First-principles data

Task: estimate the r2SCAN result for the 237Np Mössbauer resonance in Na3 Np1 S6 Y2 (space group C2/m).
Answer: isomer shift against NpAl2 (Np) 22 mm/s

Task: estimate the r²SCAN+rVV10 result for the 237Np Mössbauer resonance in K3 Np1 Pb2 Te6 (space group C2/m).
Answer: isomer shift against NpAl2 (Np) 1 mm/s

Task: estimate the r2SCAN result for the 237Np Mössbauer resonance in Hf1 Li1 Np1 S4 (space group Imma).
Answer: isomer shift against NpAl2 (Np) 19 mm/s

Q: What does r2SCAN give for the 237Np Mössbauer resonance in Cs2 Np1 O4 (space group I4/mmm)?
A: The isomer shift against NpAl2 (Np) is -57 mm/s.

Task: estimate the r2SCAN result for the 237Np Mössbauer resonance in Cl1 K4 Np1 O10 S2 (space group P2/c).
Answer: isomer shift against NpAl2 (Np) -16 mm/s

Q: What does r2SCAN give for the 237Np Mössbauer spectrum of CaLaNpO6 (space group P-31c)?
A: The isomer shift against NpAl2 (Np) is -83 mm/s, the quadrupole coupling (Np) is 41.27 mm/s, the field gradient Vzz (Np) is 21.1 ×10²¹ V/m² and the field gradient's asymmetry (Np) is 0.00.

Task: estimate the r²SCAN+rVV10 result for the 237Np Mössbauer spectrum of Na2BiNpSe4 (space group P2/m).
Answer: isomer shift against NpAl2 (Np) 23 mm/s

Task: estimate the r2SCAN result for the 237Np Mössbauer spectrum of Np2O2Br5 (space group C2/m).
Answer: isomer shift against NpAl2 (Np) -13 mm/s

Q: What does r²SCAN+rVV10 give for the 237Np Mössbauer resonance in Np1 Pb2 Rb3 Te6 (space group C2/m)?
A: The isomer shift against NpAl2 (Np) is 1 mm/s.